RPBE predicts that Sn on Rh's site in Rh (space group Fm-3m) (remark: the same calculation in PBEsol missed its lab check) has a defect relaxation volume of 5.9 Å^3, a slope of the defect formation energy versus biaxial strain in the (111) plane (tensile positive) of -130 meV/% and a ∂E_form/∂ε for [100] uniaxial loading with free lateral relaxation, tensile strain positive of -35 meV/%.
ωB97M-V/SMD//B3LYP-D4 with 12 explicit outer waters gives the aqueous equilibrium [Zr(OH)2(H2O)6]²⁺ + C4H6O6 ⇌ [Zr(C4H4O6)(H2O)6]²⁺ + 2 H2O (ligand, in any protonation state: L-tartrate) (remark: not checked against measurements, and ωB97M-V/SMD's mean absolute error on binding constants is 1.8 log units) a log K value for the reaction at 25 °C of 8.8 and a ΔG°_rxn(25 °C) of -50.0 kJ mol⁻¹.
RPBE + defect scattering theory predicts that a Fe atom occupying a Mo lattice site (FeMo) in molybdenum disilicide (space group I4/mmm, tetragonal) (remark: not checked against measurements; only the initial slope, as a whole at.% may add far less; the functionals differ widely) has a Δρ0,avg/c in the dilute limit of 45.8 μΩ cm per at.%.
r2SCAN ΔSCF on r2SCAN+rVV10 geometries gives a Ta atom (in Cl4Ta; bonded to 4 Cl, and to 3 O of the surface) of the adsorbed product of the step O-H* + TaCl5 → O-TaCl4* + HCl on (0001)-oriented α-Al₂O₃ with its surface hydroxylated to 15.3 bridging OH per nm² (adsorbed at an areal density of 0.73/nm²) (remark: its lab check passed, but had no case like this; its calibration, in a metal, may not carry over; the product may have lower forms; less sure for a transition metal in a compound) a Ta 4f7/2 BE (vs. E_vac of the adsorbate-free surface, one-point calibration to experiment) of 30.88 eV.
PBE0-D3(BJ)//ωB97X-D3(BJ) gives the gas-phase electron-impact dissociative ionization e + RuH₂F → RuHF⁺ + H + 2e (remark: not checked against measurements; a species has a lower, rearranged form) a thermodynamic threshold energy at 0 K of 11.17 eV.
r2SCAN+rVV10 gives a free-standing (001) slab of polar orthorhombic (Pca21) HfO₂ with 8 cation layers (polar along c, each face carrying 2 H₂O per 26 Å² cell, with 1 H⁺ fewer on the positive face and 1 more on the negative face) (remark: not checked against measurements) a mean d(M–O_2c) at the P⁺ surface of 2.01 Å, an average Bader charge on O atoms bonded to 2 cations at the positively polarized surface of -1.30 e, a ⟨d(M–OH)⟩ for μ_2-OH on the P+ face of 2.16 Å and a mean Bader charge on OH bonded to 2 cations at the positive polar face of -0.68 e.
r2SCAN+rVV10 gives NH2 adsorbed on a free monolayer of WSe2 (coverage 0.66 per nm², intact) a sum of the net atomic Bader charges over the adsorbate of -0.05 e, a vacuum energy level shift on adsorption of -0.13 eV and an absolute Hirshfeld spin moment of the adsorbate of 0.89 μ_B.
PBEsol gives adsorbed Au cluster of size n = 6 on Ti(0001) (adsorbed without reacting with the surface) (remark: the same calculation in r2SCAN+rVV10 missed its lab check; the program warned about an electronic state; the slab's magnetism may be an artefact) an energy of the heaped or upright form less the flat-lying form of 1.43 eV.
LDA predicts that Pca21-phase HfO₂ in which Ce fills adjacent cation planes normal to b in turn, on 6.25% of the cation sites (zero stress, Hf₃₀Ce₂O₆₄ supercell, lowest-energy unconstrained polarization switching path found for 32 formula units) (remark: not checked against measurements) has a barrier height for polarization switching of 60.5 meV per formula unit.
HISS gives an O vacancy near the interface of amorphous SiO2 on amorphous InGaZnO4 (model 2) (4.4 Å into the amorphous InGaZnO4 from interface 2, at a site bonded to 1 Ga + 1 In + 1 Zn) (remark: one site in one model; shallow levels aren't counted; the defect moves or rebonds away from this site; a lower structure may be missing) a Fermi-level-independent charge state in the band gap of amorphous InGaZnO₄ of 2 e.
PBEsol predicts that F interstitial in an amorphous Al₂O₃ stack sandwiched between TaN(001) electrodes, with 4.8 more O atoms per nm² (separation of 2.0 Å from the electrode's top atomic plane facing interface 1, areal concentration 8.0×10¹³ cm⁻²) (remark: one site in one model; not checked against measurements) has an E_f at the electrode's EF (F₂ molecule reference) of -2.85 eV.
r2SCAN gives As on Si's site in beta-Si3N4 (space group P63/m) (net spin 0 μB at charge -1 and 1 μB at charge -2) (remark: it has rearranged away from the named sites; one charge is never the lowest (negative U); the carrier changes its orbital on the way; from an extrapolated curve; such barriers missed their lab check, and real ones can be far lower) a ΔEb for electron capture, q = -1 (classical, from potential energy curves along the configuration coordinate) of 0.12 eV.